First-principles data

1. MgRhIr$_2$ in Imm2: DFT (r2SCAN) phonon energy below which half of the resistivity at 77 K lies 16 meV
2. KNbS2 in P63/mmc: DFT (r2SCAN) strongest infrared line 194 cm-1, strongest infrared line's intensity 119 km/mol, total infrared intensity 210 km/mol, highest polar longitudinal frequency 410 cm-1
3. TiRuIrGa in F-43m, free holes: r²SCAN+SOC (remark: The undoped crystal's own electrons and holes change the coefficient by 10 μV/K or more up to 10¹⁹ per cm³ at 300 K, up to 10²⁰ at 600 K and up to 10²⁰ at 900 K, and the second set's often at heavier doping and lower temperature too. Those values hang on the gap, and on giving electrons and holes the same relaxation time. HSE06 gives these bands a gap of 0.52 eV) highest power factor over relaxation time (with a coefficient of at least 100 microvolt per K, 300 K) 4.9 ×10¹⁰ W/(m K² s), highest power factor over relaxation time (with a coefficient of at least 100 microvolt per K, 600 K) 13 ×10¹⁰ W/(m K² s)
4. double perovskite Ca$_2$LuNbO$_6$, at 600 K: DFT (r2SCAN) cubic forces at classical thermal displacements percent of harmonic 22, four phonon percent of heat carrying phonons scattering 22, tunnelling percent of conductivity 40